Task: estimate the PBE result for Ba2BiTaO6 in R-3 (-2% biaxial strain in the (0001) plane).
Answer: out-of-plane strain normal to (0001) 2.250 %

Task: estimate the PBEsol result for wurtzite copper(I) chloride in #186 (-1.5% biaxial strain parallel to (0001)).
Answer: out-of-plane strain normal to (0001) 1.691 %

Q: What does PBE give for CaAgAs in P-62m (+0.8% biaxial strain in the (0001) plane)?
A: The out-of-plane strain normal to (0001) is -0.550 %.

Q: What does PBE give for HfNb2VC4 in #160 (-0.5% biaxial strain parallel to (0001))?
A: The out-of-plane strain normal to (0001) is 0.329 %.

Q: What does PBEsol give for Al3InN4 in P63mc (+2% biaxial strain in the (0001) plane)?
A: The out-of-plane strain normal to (0001) is -1.219 %.

Q: What does PBE+D3(BJ) give for Ga4Se3S in P3m1 (-1% biaxial strain in the (0001) plane)?
A: The out-of-plane strain normal to (0001) is 0.625 %.

Task: estimate the PBE result for ordered Ge0.25Si0.75 in #160 (+1.5% biaxial strain parallel to (0001)).
Answer: out-of-plane strain normal to (0001) -0.566 %

Q: What does rev-vdW-DF2 give for MnBi2P2I2 in #166 (-1% biaxial strain parallel to (0001))?
A: The out-of-plane strain normal to (0001) is 0.697 %.

Q: What does PBE give for In2GaAlO6 in P-6m2 (-1% biaxial strain in the (0001) plane)?
A: The out-of-plane strain normal to (0001) is 0.884 %.

Task: estimate the PBE result for ordered Mg0.25Zn0.75O in #156 (+2.4% biaxial strain parallel to (0001)).
Answer: out-of-plane strain normal to (0001) -2.451 %

Q: What does LDA give for ordered Mg0.5Zn0.5O in #166 (-1% biaxial strain parallel to (0001))?
A: The out-of-plane strain normal to (0001) is 0.654 %.

Q: What does r2SCAN give for 19H-silicon carbide (+3% biaxial strain parallel to (0001))?
A: The out-of-plane strain normal to (0001) is -0.478 %.

Q: What does PBE give for V2SiN2S2 in P-6m2 (-2.4% biaxial strain in the (0001) plane)?
A: The out-of-plane strain normal to (0001) is 0.928 %.

Q: What does PBEsol give for ordered AlP0.6As0.4 in #160 (+4.5% biaxial strain parallel to (0001))?
A: The out-of-plane strain normal to (0001) is -2.282 %.

Task: estimate the PBE+D3(BJ) result for tungsten disulfide in #194 (-1% biaxial strain parallel to (0001)).
Answer: out-of-plane strain normal to (0001) 0.340 %

Q: What does PBE give for wurtzite aluminum nitride (-0.75% biaxial strain parallel to (0001))?
A: The out-of-plane strain normal to (0001) is 0.405 %.